Simulation summary

Formula & Case & Theory & Remark & Result \\
\hline
the aqueous cleavage of the B-N bond of B(NH2)2-NHB(NH2)2 (a cluster model of boron nitride) by HF2⁻ & 3 further explicit waters, etchant at 1 mol/L, associative path & ωB97M-V/C-PCM//B3LYP-D4 & this method missed its lab check & relative Gibbs energy of the pre-reactive complex (25 °C, separated reactants as zero) 54.0 kJ/mol; Gibbs free energy change at 25 °C from the separated reactants to transition state 1 (B-F bond-forming step) 73.9 kJ/mol; relative Gibbs energy of intermediate 1 (adduct, 25 °C, separated reactants = 0) 15.3 kJ/mol; ΔG of the second intermediate vs. separated reactants (adduct, 25 °C) 78.1 kJ/mol; G_rel of the 3rd intermediate (adduct, T = 25 °C, zero at isolated reactants) 46.4 kJ/mol; ΔG_TS4 relative to the sum of the isolated reactants (B-N scission, T = 25 °C) 57.4 kJ/mol \\
aqueous cleavage of the Ti-N bond of Ti(OOH)(OH)2-NHTi(OH)3 (a cluster model of titanium nitride in peroxide) by HF2⁻ & pathway with the entering group first bound to the metal, at 1 M etchant with 3 more explicit waters & r2SCAN-D4/SMD//B3LYP-D4 & this method missed its lab check; includes the metal's uptake of water; the metal may hold too few waters; forms with a further bridge, which can be much lower, were left out & relative Gibbs energy of the pre-reactive complex (25 °C, separated reactants as zero) -9.8 kJ/mol; Gibbs free energy change at 25 °C from the separated reactants to transition state 1 (Ti-F bond-forming step) -3.1 kJ/mol; free energy at 25 °C of the intermediate with the bond unbroken and a new non-aqua ligand on the metal centre, relative to the isolated reactants -50.5 kJ/mol; free energy of the product complex with respect to the isolated reactants at 25 °C -111.5 kJ/mol \\
the aqueous cleavage of the Mo-O bond of MoO2(OH)-OMoO2OH (a cluster model of MoO3) by water & 4 further explicit waters, in pure water, hydrolysis & PBE0-D3(BJ)/SMD//B3LYP-D4 & this method missed its lab check; includes the metal's uptake of water; the metal may hold too few waters; forms with a further bridge, which can be much lower, were left out & relative Gibbs energy of the pre-reactive complex (25 °C, separated reactants as zero) -3.3 kJ/mol; ΔGTS relative to the free reactants for Mo–O bond scission at 25 °C 9.0 kJ/mol; free energy of the product complex with respect to the isolated reactants at 25 °C 15.6 kJ/mol \\
OH⁻-mediated Zr–O bond cleavage in the Zr(OSiH3)2(OH)-OSiH3 cluster model of zirconium silicate in aqueous solution & 3 additional explicit water molecules, 1 M etchant, hydrolysis & PBE0-D3(BJ)/SMD//B3LYP-D4 & this method missed its lab check; includes the metal's uptake of water; the metal may hold too few waters; forms with a further bridge, which can be much lower, were left out & relative Gibbs energy of the pre-reactive complex (25 °C, separated reactants as zero) -50.3 kJ/mol; free energy of the product complex with respect to the isolated reactants at 25 °C -25.0 kJ/mol \\
aqueous cleavage of the Ti-O bond of Ti(OSiH3)2(OH)-OSiH3 (a cluster model of a silicate of Ti) by water & extra explicit H2O: 3, medium: pure water, reaction: hydrolysis & PBE0-D3(BJ)/SMD//B3LYP-D4 & this method missed its lab check; includes the metal's uptake of water; the metal may hold too few waters; forms with a further bridge, which can be much lower, were left out & relative Gibbs energy of the pre-reactive complex (25 °C, separated reactants as zero) 22.5 kJ/mol; ΔGTS relative to the free reactants for Ti–O bond scission at 25 °C 51.2 kJ/mol; free energy of the product complex with respect to the isolated reactants at 25 °C 40.5 kJ/mol \\
cleavage of the Ge–Ge bond in the Ge cluster model Ge(OH)3-GeH3 by aqueous NH2O⁻ & with 3 extra explicit water molecules and 1 M etchant, via an associative route & ωB97M-V/C-PCM//B3LYP-D4 & this method missed its lab check & relative Gibbs energy of the pre-reactive complex (25 °C, separated reactants as zero) -20.9 kJ/mol; Gibbs free energy change at 25 °C from the separated reactants to transition state 1 (Ge-O bond-forming step) 5.3 kJ/mol; relative Gibbs energy of intermediate 1 (adduct, 25 °C, separated reactants = 0) -15.8 kJ/mol; ΔG(separated reactants → TS2) for Ge–Ge bond cleavage at 25 °C 47.3 kJ/mol; second-intermediate free energy referenced to the free reactants (bond broken, entering group bonded to the centre, 25 °C) 34.3 kJ/mol; free energy of the third activated complex (H transfer) relative to the sum of the individual reactant free energies at 25 °C 53.5 kJ/mol \\
Si(OH)3–Ge(SiH3)3 + H2O (aqueous Si–Ge cleavage, SiGe cluster model) & microsolvated by 3 additional waters, in pure water, associative channel & PBE0-D3(BJ)/SMD//B3LYP-D4 & this method missed its lab check & relative Gibbs energy of the pre-reactive complex (25 °C, separated reactants as zero) -0.9 kJ/mol; relative Gibbs energy of intermediate 1 (adduct, 25 °C, separated reactants = 0) 59.7 kJ/mol; Gibbs free energy of TS2 (Si–Ge bond cleavage with H transfer) relative to the separated reactants at 25 °C 56.4 kJ/mol; second-intermediate free energy referenced to the free reactants (bond broken, entering group bonded to the centre, 25 °C) 25.2 kJ/mol; free energy of the product complex with respect to the isolated reactants at 25 °C -54.9 kJ/mol \\
reaction of the F⁻ ion with Si(SiH3)3-H (a cluster model of Si) in water that breaks the Si-H bond & no further explicit waters, etchant at 1 mol/L, associative path & ωB97M-V/SMD//B3LYP-D4 & this method missed its lab check; with so few waters the separated reactants lie too high, so the etchant seems too reactive & relative Gibbs energy of the pre-reactive complex (25 °C, separated reactants as zero) -3.4 kJ/mol; relative Gibbs energy of the intermediate adduct (25 °C, separated reactants taken as zero) -25.5 kJ/mol; free energy of the product complex with respect to the isolated reactants at 25 °C 71.1 kJ/mol \\